Simulation summary

With r2SCAN+rVV10, we obtain for wurtzite Al0.67Sc0.33N(0001) sandwiched between short-circuited Ru(0001) electrodes (8 cation planes thick, ordered alloy with zigzag chains of the rarer cation, hcp Ru strained to fit the film, abrupt single-domain model, with 1 N added for each outermost cation at its top interface, polarized away from the top interface, at the interface that the polarization points toward) (remark: not checked against measurements) an interplanar distance from the film's interfacial cation layer to the nearest electrode plane of 2.52 Å, a buckling of the first electrode layer of 0.26 Å, a Q_Bader/A of the electrode's nearer half of -4.07 e/nm², a mean QTAIM charge of the outermost N atoms in the film of -2.19 e and a maximum N–cation rumpling at the film's termination (positive for N outward) of -0.37 Å.
With HSE06 ΔSCF on r2SCAN+rVV10 geometries, we obtain for a C atom (bonded to H and 2 C, and to Mg of the surface) of intact adsorbed hexafluoroacetylacetone (enol) on clean MgO(100) surface (coverage 0.71 × 10¹⁴ cm⁻²) (remark: not checked against measurements; at best metastable, as a reacted form is lower; a bond of the surface opens) a ΔE_B(C 1s) relative to C bound to H and 2 C in gaseous H(hfac) of -3.27 eV.
Calculations on the gas-phase oxygen transfer Ir(C2H4)(acac) + N2O → IrO(C2H4)(acac) + N2 (acac: acetylacetonate) with PBE0-D3(BJ)//ωB97X-D3(BJ) (remark: the same calculation in ωB97M-V missed its lab check on activation energies; strong spin-orbit coupling is left out; a far lower saddle may exist) yield an enthalpy barrier at 298 K with respect to the free reactants on the triplet potential energy surface of 76.6 kJ mol⁻¹.
With r2SCAN on HSE06 geometries, we obtain for the aluminum–carbon complex (Al_C–C_i) in diamond (carbon) (charge 0, spin 1/2, about C1 symmetry, nucleus: C with 4 C at 1.50 to 1.56 Å, 2.18 Å from the atom with the most spin) (remark: in a test radical the isotropic part was over 25% off the all-electron value) a ¹³C Fermi contact term a of 48.8 MHz and a dipolar ¹³C hyperfine coupling constant T (A∥ = a_iso + 2T) of 4.19 MHz.
Calculations on BP (space group F-43m) doped with S to 1.3×10²¹ cm⁻³ (3.12% substitution of P) (periodic neutral impurities, r2SCAN lattice of the undoped host, spin-orbit coupling neglected) with HSE06 on r2SCAN geometries (remark: not checked against measurements) yield a folding-corrected band slope dE/dk at the Fermi surface relative to the undoped band's of 0.96, an unfolded spectral weight at the Fermi wave vector k_F of 88 %, a site-projected band weight on S (Fermi surface) of 5.1 % and a contribution of the replaced host atom to the band at the Fermi surface before doping of 1.9 %.
With TASK, we obtain for interstitial oxygen near the interface between amorphous HfO2 and the underlying amorphous In3GaZn2O8 (inside the amorphous HfO2 film, 5.1 Å off interface 1, +2 state bonded to 3 hafnium and 1 oxygen, -2 state bonded to 3 hafnium) (remark: one site in one model; the glass itself may hold the carrier; includes a wider rearrangement of the stack; the defect moves or rebonds away from this site; the same calculation in HSE06 missed its lab check) a 0/-2 trap level above the valence band edge of amorphous In3GaZn2O8 of 0.24 eV.
With LAK on r2SCAN geometries, we obtain for a Zn atom (bonded to 4 O; 2.39 Å from the defect) (the lower in coupling of 2 such) at interstitial H (charge -1; as a hydroxyl; nearest metals Zn at 2.4 Å, Zn at 2.4 Å, Zn at 2.4 Å, Zn at 2.7 Å and Ga at 2.9 Å) in a-GaZnO (Ga:Zn = 1:2) (remark: such values missed their lab check; a learned potential made the glass; it may ionize in a larger cell; metals trap two of the electrons, and in HSE06 such forms are almost never as stable as charge +1; includes a lasting rearrangement of the glass; the sign means little, as η is near 1) a ⁶⁷Zn quadrupolar coupling constant C_Q of -26.2 MHz.
With optB88-vdW//rev-vdW-DF2, we obtain for Ni(CO)4 on the Ni/Si-terminated (111) surface of NiSi at an initial CH3 coverage of 3.5 nm⁻² (slab cell with a surface area of 1.16 nm²) (remark: the same calculation in rev-vdW-DF2 missed its lab check on clean surfaces; an adsorbed state may be short-lived; it binds differently on the clean surface) a change in adsorbate binding energy from the clean surface (positive = weakened, negative = strengthened) of 0.55 eV.